tetragonal PbTiO3, with the lattice vectors of BaTiO3 / DFT (PBEsol) (remark: without LO-TO splitting) / highest phonon wavenumber at q = 0 (without LO–TO splitting): 625 1/cm; vs expt.: unstrained PbTiO3 (tetragonal, P4mm): highest zone-centre phonon 794 cm⁻¹ (single crystal, A1(LO3) mode, Raman)
PbO (P4/nmm), with the lattice vectors of SnO / DFT (LDA) (remark: without LO-TO splitting) / highest phonon wavenumber at q = 0 (without LO–TO splitting): 505 1/cm